Calculated properties

Calculations on CuHf₃Pt₂Zn₃ (space group P-62m, no. 189) with r2SCAN yield a mean net atomic charge of Hf from Bader analysis of 1.77 e, a mean net atomic charge of Pt from Bader analysis of -2.04 e, a mean net atomic charge of Cu from Bader analysis of -0.78 e and a mean net atomic charge of Zn from Bader analysis of -0.15 e.

Calculations on V5MoRh2 (space group Amm2) with r2SCAN yield a saturation magnetic polarisation Js of 0.098 T and an electron spin polarisation at εF of 65 %.

With r2SCAN, we obtain for PRhRu (space group Pnma, no. 62) a small-sphere absorption in water over the 400–700 nm range of 13 μm²/μm³ and a small-sphere absorption in water over the 700–1350 nm range of 5.2 μm²/μm³.

With r2SCAN+U+rVV10 shifted to the HSE06 gap, we obtain for Cl₅CsCuMn (space group C2/c, no. 15) a refractive index n (λ → ∞) of 2.08, a high-frequency relative permittivity of 4.33, a RI at 589 nm of 1.52, a long-wavelength Δn of 0.313, a birefringence (λ = 589 nm) of 0.982 and a lowest photon energy with direct absorption coefficient α_dir ≥ 1 μm⁻¹ of 1.46 eV.